low quartz (silica), vacancy–P defect pair (VO–PSi), charge 0, spin 1/2, about C1 symmetry, nucleus: O with 1 Si at 1.62 Å and 1 P at 1.64 Å, 4.11 Å from the atom with the most spin by PBEsol on HSE06 geometries → a_iso(¹⁷O) -86.3 MHz, anisotropic part b of the ¹⁷O hyperfine interaction (A∥ = a_iso + 2b) -15.0 MHz, ¹⁷O quadrupole coupling constant -6.24 MHz, Voronoi atomic spin population ρ 0.096 electrons
monoclinic hafnium oxide (space group P21/c), Co-for-Hf substitution (CoHf), charge +1, spin 1, about C1 symmetry, nucleus: O with 1 Co at 1.83 Å and 2 Hf at 2.11 to 2.16 Å, 1.83 Å from the atom with the most spin by DD-PBE0 on HSE06 geometries (remark: a lower, rearranged state exists; the ground state is unsure) → a_iso(¹⁷O) -5.40 MHz, anisotropic part b of the ¹⁷O hyperfine interaction (A∥ = a_iso + 2b) -8.25 MHz, ¹⁷O quadrupole coupling constant -6.75 MHz, Voronoi atomic spin population ρ 0.042 electrons